r²SCAN run on amorphous-phase InGaZnO4, Zn atom (bonded to 4 O at 1.89 to 2.05 Å), sample 3, generated by quenching, no defect introduced (remark: such values missed their lab check; a learned potential made the glass) finished: quadrupole coupling C_Q of ⁶⁷Zn = 17.8 MHz, field-gradient asymmetry η = 0.56
PBEsol on r2SCAN geometries run on orthorhombic titanium silicide (TiSi2) (Fddd), Ta substitutional on Ti, chemical-potential range limited by precipitation of the pure elements or by vacancies forming spontaneously, without other compounds as competing phases (remark: not checked against measurements) finished: solution energy (Ti-rich, Ta from bulk Ta) = 0.16 eV, solution energy (Si-rich, Ta from bulk Ta) = -1.85 eV
r2SCAN-D4//ωB97X-D3(BJ) run on the gas-phase dissociative ionization e⁻ + Ga(NMe2) → Ga + NMe2⁺ + 2 e⁻ (remark: not checked against measurements; a ground state's spin is unsure; the ion is taken intact, though it has a lower isomer) finished: thermochemical threshold energy at 0 K = 11.59 eV
r2SCAN on r2SCAN+rVV10 geometries run on amorphous SiO2 bearing 4.1 OH groups per square nanometer, C atom (in C5H5Hf; bonded to H, 2 C and Hf; one of 5 alike) of the adsorbed product of the step O-H* + (O)2Hf(C5H5)(NMe2)* → (O)3Hf(C5H5)* + HNMe2 (earlier: HfCp(NMe2)3 binds at O-H and loses NMe2 as HNMe2, then the grafted group loses NMe2 as HNMe2 to another O-H), 0.69 nm⁻² coverage (remark: one small patch, and a learned potential made the glass; the surface is metastable, as it has a lower form; the product may have lower forms) finished: Bader charge of C (ground state) = -0.24 e, Bader charge of C (with the core hole, counting its charge) = -1.28 e, adsorbate's gain of Bader electrons with the core hole (which overstates the charge transfer) = 0.19, range of the initial-state C 1s shifts over the like atoms (highest less lowest) = 0.10 eV
DD-PBE0 run on interstitial H in amorphous In-Ga-Zn oxide (In:Ga:Zn = 4:2:3) (remark: a learned potential made the glass; not checked against measurements; leaves out levels buried in the valence band; some of its traps are shallow in r2SCAN, and may ionise in a larger cell) finished: standard deviation over sites of the filled Kohn-Sham defect level (charge -1, as a hydroxyl beside two trapped electrons) = 0.48 eV
r²SCAN run on LiTl (Pm-3m), r2SCAN structure finished: product ρλ of resistivity and mean free path (constant mean free path) = 8.66 ×10⁻¹⁶ Ω m²
optB88-vdW//rev-vdW-DF2 run on surface reaction CH3CCHCCH_ads → CH3CCHC_ads + CH_ads at the Ni/Si-terminated (111) surface of NiSi (remark: the same calculation in rev-vdW-DF2 missed its lab check) finished: activation barrier from the adsorbed reactant = 1.66 eV
r2SCAN+rVV10 run on Si(111) terminated with one H per outermost Si atom, etch step (*Si)3SiH + HF(g) + HF(g) → (*Si)3SiF + HF(g) + H2(g) (HF replacing H, with a second HF as the proton's relay), surface area of 1.15 nm² per cell finished: Si-F distance at the transition state (a bond that the reaction forms) = 2.04 Å, F-H distance at the transition state (a bond that the reaction forms) = 1.13 Å, H-H distance at the transition state (a bond that the reaction forms) = 0.94 Å, F-H distance at the transition state (a bond that the reaction breaks, shorter of two) = 1.15 Å, F-H distance at the transition state (a bond that the reaction breaks, longer of two) = 1.24 Å, Si-H distance at the transition state (a bond that the reaction breaks) = 1.70 Å
transition-state theory on r2SCAN+rVV10 (no better than guessing on published processes) run on Cu(111) (clean) vs. a-SiO2 (4.1 OH nm⁻²), initial uptake of (cyclopentadienyl)tris(dimethylamido)hafnium after the inhibitor acetic acid (100 Pa; a full layer wherever it stays), gas-phase precursor at a pressure of 10 Pa (remark: this method missed its lab check on sticking probabilities; first steps on ideal surfaces, not a film's selectivity; one patch of a glass that a learned potential made; the slab has a lower form; this approach missed its lab check on selectivity; uptake on Cu(111) is rough; uptake on SiO2 may be too low) finished: log10 of the uptake rate on Cu(111) over that on SiO2 (150 °C) = -17.6, log10 of the uptake rate on Cu(111) over that on SiO2 (250 °C) = -13.7
ωB97M-V//ωB97X-D3(BJ) run on gas-phase dissociative ionization e⁻ + BH2(OSiMe3) → BH2 + OSiMe3⁺ (rearranged) + 2 e⁻ (remark: not checked against measurements) finished: thermochemical threshold energy at 0 K = 12.53 eV
r2SCAN+rVV10 run on initially bare NiAl(110), after adsorbing 4.3 Cl per nm², 0.92 nm² cell finished: mean Bader charge (added Cl bonded to 1 Al and 1 Ni) = -0.74 e, mean Cl-Ni bond length (added Cl bonded to 1 Al and 1 Ni) = 2.376 Å, mean Cl-Al bond length (added Cl bonded to 1 Al and 1 Ni) = 2.292 Å
transition-state theory on r2SCAN+rVV10 run on amorphous Si3N4 with 4.3 NH2 and 4.3 NH per nm², reaction Mo(CO)6 → Mo(CO)5* + CO at a full inhibitor layer of HCOOH (bound by HCOOH + NH2* → CHO2* + NH3; 4.3 per nm²), less one molecule per cell,, 1.16 nm² cell, gas at 10 Pa (remark: not checked against measurements; its edge-sharing tetrahedra may be unusually reactive; one patch of a glass that a learned potential made; the slab has a lower form; with estimated vibrations) finished: log10 of the prefactor of the reaction from the adsorbed state in s⁻¹ (250 °C) = 12.8, log10 of the rate constant of the reaction from the adsorbed state in s⁻¹ (250 °C) = -0.4
r2SCAN ΔSCF on r2SCAN+rVV10 geometries run on clean Ru(0001), B atom (in B2H5; bonded to 3 H and B, and to 3 Ru of the surface) of reacted B2H6 (split into B2H5 (on Ru) and H (on Ru)), 0.99 nm⁻² coverage (remark: its lab check passed, but had no case like this; other products may be lower) finished: core-level B 1s binding energy (from the Fermi level, calibrated to one measured line) = 189.11 eV
ωB97M-V//PBE0-D3(BJ) run on gas-phase reaction FeCp(SiH3)(CO)2 → Fe(SiH3)(CO)2 + Cp (remark: not checked against measurements; unsure, as CCSD(T) disagrees; a ground state's spin is unsure) finished: bond dissociation enthalpy at 298 K = 413.7 kJ/mol, Gibbs energy of reaction at 298 K and 1 bar = 347 kJ/mol, Gibbs energy of reaction at 500 K and 1 bar = 301 kJ/mol, Gibbs energy of reaction at 700 K and 1 bar = 256 kJ/mol
r2SCAN ΔSCF on r2SCAN+rVV10 geometries run on clean Cu(111), C atom (bonded to 3 H and Si; one of 3 alike) of intact adsorbed SiHMe3, 1.14 nm⁻² coverage (remark: not checked against measurements; the hole is probably overscreened in this small cell) finished: core-level C 1s binding-energy shift (relative to C bonded to 3 H and Si in gaseous SiHMe3, after adding the adsorbate-free surface's work function) = -0.47 eV, final-state (screening) part of the C 1s shift (relative to C bonded to 3 H and Si in gaseous SiHMe3, after adding the adsorbate-free surface's work function) = -1.56 eV
scalar-relativistic LDA run on free pair of neutral selenium and ruthenium atoms, lowest unrestricted SCF solution located (remark: unlike r2SCAN's) finished: net number of unpaired spins (0.3 Å apart) = 0.00, net number of unpaired spins (1.2 Å apart) = 0.00, net number of unpaired spins (1.8 Å apart) = 0.00
r2SCAN+rVV10//rev-vdW-DF2 run on dissociation of adsorbed Al(CH3CH(CH2)CH3)Cl2 into adsorbed Al(CH3CH(CH2)CH3)Cl and Cl on Al/Rh-terminated RhAl(110) (remark: the same calculation in rev-vdW-DF2 missed its lab check; no saddle was found on the path; the top lies below the separated reactants or products) finished: energy of the proposed path's top above the adsorbed reactant = -0.01 eV, energy of the proposed path's top relative to the gas-phase reactant = -2.27 eV
r2SCAN+rVV10 run on monoclinic (P21/c) Hf0.5Zr0.5O2 with N on 3.12% of the anion sites and compensating vacancies on 1.56% of the O sites, clamped to the polar phase's (001) plane at 0% biaxial strain, in its own lowest orientation, one quasi-random Hf16Zr16O61N2 cell (remark: not checked against measurements) finished: shortest edge of the pseudocubic cell = 5.042 Å, middle edge of the pseudocubic cell = 5.247 Å, longest edge of the pseudocubic cell = 5.281 Å
optB88-vdW//rev-vdW-DF2 run on Mo(CO)6 adsorbed on Mo(321) (remark: the same calculation in rev-vdW-DF2 missed its lab check; some starts fell apart, so it may be short-lived) finished: adsorption energy (negative if bound) = -4.94 eV, formation energy (against Mo(s), CH4(g), H2O(g) and H2(g)) = 5.79 eV
PBE0-D3(BJ)//ωB97X-D3(BJ) run on gas-phase dissociative ionization e⁻ + AlEtCl2 → AlEtCl + Cl⁺ + 2 e⁻ (remark: not checked against measurements) finished: thermochemical threshold energy at 0 K = 17.94 eV
harmonic transition-state theory on optB88-vdW//rev-vdW-DF2 run on reaction Ti(CH3CH(CH3)O)4(NH2)* → Ti(CH3CH(CH3)O)4* + NH2* on N/Ti-terminated TiN(100) (remark: the same calculation in rev-vdW-DF2 missed its lab check on barriers) finished: log10 of the forward rate constant in s⁻¹ (200 °C) = 2.5, log10 of the forward rate constant in s⁻¹ (300 °C) = 4.4, log10 of the forward rate constant in s⁻¹ (400 °C) = 5.7, log10 of the backward rate constant in s⁻¹ (300 °C, per site at unit coverages) = 6.4
ωB97X-D3(BJ) run on gas-phase abstraction Ir(acac)(cod) + OH → Ir(cyclo[CH2CH2CHCHCH2CHCHCH])(acac) + H2O, acac: acetylacetonate, cod: 1,5-cyclooctadiene finished: Hirshfeld charge on the Ir in the first product = 0.20 e, O-H distance (new bond in the second product) = 0.96 Å, O-H Mayer bond order (new bond in the second product) = 1.00, Hirshfeld charge on the O in the second product = -0.33 e
ωB97X-D3(BJ) run on gaseous GeCl2(PMe3)⁻, doublet, anion of: dichloro(trimethylphosphine)germanium finished: zero-point energy = 3.181 eV
PBE0-D3(BJ) run on gaseous LiEt finished: dipole moment = 5.74 D, HOMO energy = -4.60 eV, calculated HOMO-LUMO gap = 3.46 eV, zero-point energy = 164.1 kJ/mol, standard entropy at 298 K = 273 J/(mol K), harmonic wavenumber of the strongest infrared band = 441 cm-1
B3LYP-D4/C-PCM with no outer waters run on monocation [Te(OH)3(H2O)2]⁺ in water solution, singlet complex with a distorted square-pyramidal structure finished: shortest bond length from Te to hydroxide = 1.956 Å, longest bond length from Te to hydroxide = 1.966 Å, shortest bond length from Te to water = 2.572 Å, longest bond length from Te to water = 2.588 Å
HSE run on monoclinic HfO2 (P21/c), As on O's site, on the O site with 3 Hf neighbours at a mean 2.08 Å, net spin 0 μB at charge +7 and 1 μB at charge +6 (remark: it has rearranged away from the named sites; one charge is never the lowest (negative U); an unsure charge correction; such energies were too low in their lab check) finished: vertical emission energy if radiative (electron capture at charge +7) = 1.31 eV
PBE0-D3(BJ)//ωB97X-D3(BJ) run on the reactant complex of the gas-phase ligand exchange ScCp2Cl + BH3 → ScHCp2 + BH2Cl, singlet (remark: not checked against measurements) finished: enthalpy at 298 K relative to the separated reactants = -77.6 kJ/mol
HSE run on CrB-type AlHf (Cmcm) (remark: not checked against measurements) finished: product ρλ of resistivity and mean free path (constant mean free path, along a) = 7.13 ×10⁻¹⁶ Ω m², product ρλ of resistivity and mean free path (constant mean free path, along b) = 22.4 ×10⁻¹⁶ Ω m², product ρλ of resistivity and mean free path (constant mean free path, along c) = 20.2 ×10⁻¹⁶ Ω m², product ρλ of resistivity and mean free path (constant mean free path, averaged over directions) = 12.8 ×10⁻¹⁶ Ω m²
r²SCAN run on cubic Ir (Fm-3m), interstitial C paired with Al substituting for Ir, cell with 108 lattice sites, defect–defect distance 2.18 Å, 4 bridging host atoms, C 5-fold coordinated to Ir (remark: not checked against measurements; the interaction reaches far, so further shells and periodic images may matter) finished: binding energy (positive if they attract) = 0.035 eV
RPBE run on regular Al-O bond near the interface of Al2O3 on GaN(0001), 1.6 Å into the amorphous Al2O3 from interface 1, the Ga face, (0001), of GaN against Al2O3, total charge 0, reaction: among the atoms of Al-O + H2, a step that breaks Ga-O, O-Al and H-H and forms Ga-H and O-H (remark: one path at one site in one model; not checked against measurements) finished: energy of the initial state relative to the neutral site alone and H2 in the gas = 1.32 eV, energy of the final state relative to the neutral site alone and H2 in the gas = 1.89 eV
scalar-relativistic PBE0 run on an isolated pair of neutral S and Bi atoms, lowest electronic state found, relative to the separate atoms (remark: not checked against measurements) finished: interaction energy (0.3 Å apart) = 7807.7 eV, interaction energy (0.35 Å apart) = 5282.6 eV, interaction energy (0.4 Å apart) = 3684.9 eV, interaction energy (0.45 Å apart) = 2631.4 eV, interaction energy (0.5 Å apart) = 1925.2 eV, interaction energy (0.6 Å apart) = 1103.3 eV
HSE06+rVV10 on r2SCAN+rVV10 geometries run on one Rh adatom on unsupported graphene with a four-atom hole (a C and its three first neighbours) whose 6 dangling bonds are each passivated by one H (remark: not checked against measurements; leaving the opening costs more) finished: barrier to pass through the sheet from where it lands = 0.40 eV